Simulation summary

With SevenNet-l3i5 (machine-learned potential), we obtain for C5 Ge1 Si4 [R3m] a formation energy of -0.1 eV atom⁻¹.

With SevenNet-0 (machine-learned potential), we obtain for Ba1 Ca1 Cd2 O4 [P4/mmm] a formation energy of -1.7 eV atom⁻¹.

Calculations on Cs1 F2 K1 [P4/mmm] (using the CsRbF<sub>2</sub> cell parameters) with DFT (PBEsol) (remark: without LO-TO splitting) yield a highest-frequency Γ mode without LO–TO splitting of 183 cm⁻¹.

Calculations on Ag1 Al1 Cu2 [P-3m1] with WC yield a formation energy of 0.0 eV atom⁻¹.

With DFT (PBE), we obtain for Mg1 S1 Se1 Zn1 [Pmm2] (uniaxially strained by +1% along [001]) (remark: without LO-TO splitting) a highest-frequency Γ mode without LO–TO splitting of 328 cm⁻¹.

With MACE-MPA-0 (machine-learned potential), we obtain for Pb3ZrTi2O9 [Pm] (+3% shear strain between [100] and [010]) an E(ε) − E(0) of 2.089 meV/atom and a stress in shear of 1.505 GPa.

Calculations on Ge1 Hf1 Rh1 [P-62m] (under an applied pressure of 6 GPa) with SCAN yield a N(E) within ~0.2 eV of E<sub>F</sub> of 0.565 states/eV per atom.

Calculations on Au2In [P63/mmc] (at 2.5 GPa) with CHGNet 0.3.0 (machine-learned potential) yield a cell volume per atom of 19 Å³/atom.

Calculations on TiVO4 [Imm2] with CHGNet 0.3.0 (machine-learned potential) yield a cell volume per atom of 12 Å³/atom.

With DFT-LDA, we obtain for MgZnGe2O6 [R3] a cell volume per atom of 10 Å³/atom.

Calculations on SnGeBi2Te5 [R3m] with optB88-vdW (remark: doubtful) yield a conduction-band effective mass of 0.21 m₀.

Calculations on InGaPAs [P3m1] (-2.4% biaxial strain in the (0001) plane, other dimensions held) with GFN1-xTB (tight binding) yield a lowest Γ-point phonon frequency excluding acoustic modes (imaginary reported as negative) of 28.00 cm⁻¹.

Calculations on Cu2 Ga1 In1 Te4 [I-4] with PBE+D3(BJ) yield a cell volume per atom of 28 Å³/atom.

With DFT-LDA, we obtain for Nb1 O6 Sr2 Ti1 [P4/mmm] (remark: without LO-TO splitting) a highest-frequency Γ mode without LO–TO splitting of 786 cm⁻¹.

With optB88-vdW, we obtain for C1 N2 Tl1 [P6<sub>3</sub>/mmc] a computed band gap E<sub>g</sub> of 0.0 eV.

With DFT (r2SCAN), we obtain for Co4Hf4Si7 [I4/mmm] (+3% biaxial strain in the (001) plane) a N(E) within ~0.4 eV of E<sub>F</sub> of 0.405 states/eV per atom, an E(ε) − E(0) of 33.35 meV/atom and a mean in-plane stress σ<sub>∥</sub> (positive = tensile) of 12.54 GPa.

With PBE+D3(BJ), we obtain for W2MoReS8 [P3m1] (+2.4% uniaxial strain along [11-20], other dimensions held) an average nearest-neighbor distance of 2.398 Å, a minimum first-shell coordination distance d<sub>min</sub> of W of 2.405 Å and a longest center-to-vertex distance in the W coordination polyhedron of 2.421 Å.

With PBEsol+D3, we obtain for Cl4 Mg1 Zn1 [P2/m] a conduction-band effective mass of 0.43 m₀.

With DFT (PBEsol), we obtain for La2RuAlO6 [P4/mmm] (at 4 GPa) a cell volume per atom of 11 Å³/atom.

With r2SCAN+rVV10, we obtain for MgAg2In [Fm-3m] (on the lattice of MgAg2Cd) a N(E) within ~0.2 eV of E<sub>F</sub> of 0.194 states/eV per atom and an average band velocity magnitude at E<sub>F</sub> of 14.70 10⁵ m/s.

Calculations on a two-dimensional (2D) nanosheet of S2 Te2 V1 W1 with DFT-LDA (remark: doubtful) yield a vacuum work function of 4.9 eV.

Calculations on Al4 S1 Se2 Te1 [P3m1] with PET-MAD-S 1.6+D3(BJ) (machine-learned potential) yield a G<sub>H</sub> of 17.84 GPa, a Young's modulus (Voigt–Reuss–Hill average) of 44.59 GPa, a C11 of 91.84 GPa, a C12 of 24.52 GPa, a C13 of 10.45 GPa and a C33 of 31.99 GPa.

Calculations on Hg4 Ni1 [Im-3m] with DFT-LDA yield a lowest Γ-point phonon frequency excluding acoustic modes (imaginary reported as negative) of 37.96 cm⁻¹.

With DFT (PBEsol), we obtain for hcp Re [P63/mmc] (-0.75% biaxial strain in the (0001) plane) (remark: doubtful) an average band velocity magnitude at E<sub>F</sub> of 5.434 10⁵ m/s.

Experiment gives Al1 La1 O3 (rhombohedral perovskite, R-3c) a density of 6.51 g/cm³. Calculations on Al1 La1 O3 [P3m1] with DFT (PBE) yield a calculated density of 5.527 g/cc, an average nearest-neighbor distance of 2.123 Å, a lattice parameter a of 3.764 Å, a lattice constant c of 15.71 Å and an average distance from the Al site to its first coordination shell of 2.094 Å.

Calculations on InGaSe2 [P4/mmm] with DFT-LDA (remark: without LO-TO splitting) yield a highest-frequency Γ mode without LO–TO splitting of 169 cm⁻¹.

Calculations on Cd1 Se2 Zn1 [P3m1] with PET-OMAD-S (machine-learned potential) yield a formation energy of -0.6 eV atom⁻¹.

With DFT-LDA, we obtain for Al1 In7 N8 [Pm] ((001) biaxial strain, ε = +0.5%) (remark: doubtful: the gap is so narrow that the bands may be crossed or inverted) a computed band gap E<sub>g</sub> of 0.0 eV.

Calculations on Cd1 Mg3 Se2 Te2 [Pm] with PET-OMAD-S (machine-learned potential) yield a lowest Γ-point phonon frequency excluding acoustic modes (imaginary reported as negative) of 28.91 cm⁻¹.

With DFT (PBE), we obtain for Bi2O2S [I4/mmm] a cell volume per atom of 18 Å³/atom.

With MS2, we obtain for Al1 Ga1 O6 Sc2 [R3] ((0001) biaxial strain, ε = +3%) a m<sub>h</sub>* (harmonic average over directions) of 1.058 m₀.

Calculations on Cd1 Mn4 O8 V1 [C2] with PBE+U yield a lattice parameter a of 20.14 Å, a length of lattice vector b of 6.355 Å, a lattice constant c of 5.543 Å and a lattice parameter β (conventional cell) of 99.30 degrees.